Simulation summary

Ag15CuAl16Se8S24(1-10) in P1, triclinic was studied in DFT-r2SCAN, where its γ_surf equals 0.6 J m-2.
Li7NbO6 in P1 was studied in DFT-r2SCAN, where its high-frequency dielectric constant ε_∞ (r2SCAN) equals 3.41.
Within DFT-r2SCAN, ScPd2 in Fddd, orthorhombic is found to have a ρ_calc of 8.61 g/cm^3, a signed distance to the hull of all other phases (positive above) of 53 meV per atom, a crystal binding energy relative to isolated atoms of 4.93 eV per atom and a density of states at the Fermi level of 0.43 per eV per atom.
Within DFT-r2SCAN, MnSn2(111) in I4/mcm, tetragonal is found to have a γ_surf of 0.8 J m-2.
Within DFT-HSE06, BiI3-type VBr3 is found to have a calculated band gap E_g of 2.5 eV.
pyrochlore Lu2Ge2O7(211) was studied in DFT-r2SCAN, where its electron work function equals 5.3 eV.
The (11-20) surface of SrCdSbH in P3m1 was studied in r2SCAN+rVV10, where its γ_surf equals 0.7 J m-2.
CaBiO3(10-1) in P2_1/c, monoclinic was studied in r2SCAN+rVV10, where its γ_surf equals 1.0 J m-2.
Within DFT-r2SCAN, Hf3CuN(010) in Cmcm, orthorhombic is found to have a γ_surf of 2.3 J m-2.
Within derived from HSE06, and from the study of doping limits (r2SCAN, against HSE06's band edges), PtIn6Ga2O8 in Fm-3m, cubic is found to have a doping-limit window width of 1.95 eV.
Within r2SCAN+U, Sr2Mn(PO4)(P2O7) in P2_1/c, monoclinic (remark: the magnetic order is undecided) is found to have a max. atomic moment of 3.38 μ_B, a volume magnetization μ_0M of 0.22 T and an energetic preference for ferromagnetism over the lowest-lying alternative ordering of -1 meV per magnetic atom.
Lu2MgSe4 in Fd-3m was studied in DFT-r2SCAN, where its ΔH_f equals -1.9 eV per atom.
Within HSE06+D3, GeSiSe3 in P2_1/c, monoclinic is found to have a ΔH_f of -0.3 eV per atom.
YNi2In in Pmma, orthorhombic was studied in DFT-r2SCAN, where its cell volume per atom equals 18 Å3/atom.
Within DFT-HSE06, Ag2MgSiO4 in I-4, tetragonal is found to have a calculated E_g (direct) of 2.81 eV, a calculated fundamental gap including spin–orbit effects of 2.32 eV, a ρ_calc of 5.27 g/cm^3 and a signed distance to the hull of all other phases (positive above) of 18 meV per atom.
Within DFT-r2SCAN, Pd5Au5In2 in C2/m is found to have a ρ_calc of 14.47 g/cm^3, a signed distance to the hull of all other phases (positive above) of 31 meV per atom, a crystal binding energy relative to isolated atoms of 3.85 eV per atom and a density of states at the Fermi level of 0.33 per eV per atom.
BaCuS3 in P2_1, monoclinic was studied in DFT-HSE06, where its calculated band gap E_g equals 0.0 eV.
Within DFT-r2SCAN, Y16InSi31 in Fmm2 is found to have a ΔH_f of -0.5 eV per atom.
Within DFT-r2SCAN, Mg3V2O8 in C2/m, monoclinic is found to have a bulk modulus K of 127 GPa.
HgCrTeO6 in C2/c was studied in r2SCAN+rVV10, where its bulk modulus K equals 77 GPa.
Neutral V_{Se} in Dy4Se7 in P-4m2, tetragonal was studied in DFT-r2SCAN (remark: 4f moments left out), where its net magnetic moment of the vacancy supercell relative to the pristine supercell equals 0.00 μ_B.
Within r2SCAN+U, NiIrO4 in Cmmm, orthorhombic is found to have a max. atomic moment of 1.60 μ_B, a volume magnetization μ_0M of 0.00 T, a magnitude of the spin polarization at the Fermi level of 0.00 % and an energetic preference for ferromagnetism over the lowest-lying alternative ordering of -11 meV per magnetic atom.
Within DFT-r2SCAN, Hf4NbN5(310) in I4/m, tetragonal is found to have an electron work function of 2.2 eV.
Within r2SCAN+D4, Dy3NSe3 in Pnma, orthorhombic (remark: 4f levels left out) is found to have a calculated band gap E_g of 1.5 eV.